Simulation summary

When the nearest metal to an H on metal at an O vacancy holding one H (charge -1; with two electrons trapped on metals) in a-InGaZnO₄ obtained at a quenching rate of 3 K ps⁻¹ is calculated with HSE06 ΔSCF on r²SCAN geometries (remark: not checked against measurements; a learned potential made the glass; some sites may ionize in a larger cell; most sites are probably less stable than at charge +1), the Zn 2p binding energy shift scatter (1σ, 7 sites where the selected atom is Zn) is 0.26 eV. When HI adsorbed on bare Ru(0001) (coverage 0.99 per nm², intact) is calculated with RPBE (remark: the same calculation in r2SCAN+rVV10 missed its lab check; at best metastable, as a reacted form is lower in r2SCAN+rVV10), the Ead (negative values indicate attraction to the surface) is -0.22 eV. When the reaction H* + H* → H2(g) (recombinative desorption) at neighbouring atoms of two dimers in one row (Si-H and Si-H) on fully strained Si₀.₅Ge₀.₅(001)-(2×1) on the Si lattice, H-covered, in-plane strain −2.0% (2.36 nm² supercell) is calculated with HSE06-D3(BJ)//r²SCAN+rVV10 (remark: not checked against measurements; one random arrangement of the alloy), the ΔE to the non-interacting products (reaction energy) is 2.39 eV, the reaction energy to the adsorbed products, before desorption is 2.32 eV and the E_des of the gaseous product is 0.07 eV. We ran r2SCAN meta-GGA on Zn on Si's site next to a vacancy of Si in diamond cubic Si (space group Fd-3m) (net spin 0 μB at charge 0 and 1 μB at charge -1) (remark: it has rearranged away from the named sites; such values missed their lab check) and found that its PL FWHM (0 K, hole capture, initial charge -1) is 0.06 eV.